First-principles data

| Compound | System | Functional | Remark | Result |
|---|---|---|---|---|
| Ru(0001) with 1 ML of H in fcc sites | surface Ru atom (bonded to 2 H and 9 Ru, and to Br of the adsorbate; level with the adsorbate-free surface's top heavy atom; one of 3 alike) beside adsorbed atomic Br, surface concentration Γ = 0.99 nm⁻² | r2SCAN+rVV10 | a bond of the surface opens | bond length Ru-H 1.90 Å; shortest bond length Ru-Ru 2.61 Å; longest bond length Ru-Ru 2.75 Å; bond length Ru-Br (to the adsorbate) 2.62 Å |
| bare RuAl(110) surface | surface Ru atom (bonded to H, 6 Al and 4 Ru, and to C and Ru of the adsorbate; 0.1 Å above the adsorbate-free surface's top heavy atom) beside intact adsorbed Ru(EtCp)2, surface concentration Γ = 1.00 nm⁻² | r2SCAN+rVV10 | partly dissociated, with a bond stretched by over 18%; at best metastable, as a reacted form is lower | bond length Ru-H 1.90 Å; shortest bond length Ru-Al 2.57 Å; longest bond length Ru-Al 2.67 Å; shortest bond length Ru-Ru 2.99 Å; longest bond length Ru-Ru 3.05 Å; bond length Ru-C (to the adsorbate) 2.24 Å |